DFT results

Task: estimate the r2SCAN+rVV10 result for Ba(BF$_4$)$_2$ (No. 87).
Answer: density 2.69 g/cm³, energy above competing phases 50 meV/atom and cohesive energy 5.48 eV/atom

Q: What does r2SCAN meta-GGA give for SrCu$_2$GeSe$_4$ (No. 40)?
A: The density is 5.24 g/cm³, the energy above competing phases is 12 meV/atom and the cohesive energy is 3.76 eV/atom.
In experiments on it, the density is 5.279 g/cm³ (orthorhombic, single crystal, from X-ray cell).

Q: What does r2SCAN+rVV10 give for LiInGeS$_4$ (No. 82)?
A: The density is 3.27 g/cm³, the energy above competing phases is -1 meV/atom and the cohesive energy is 3.76 eV/atom.

Q: What does r2SCAN meta-GGA give for ZrRu$_3$C (zirconium ruthenium carbide) (No. 221)?
A: The density is 9.99 g/cm³, the energy above competing phases is 30 meV/atom, the cohesive energy is 6.81 eV/atom and the states at Fermi level is 0.27 per eV per atom.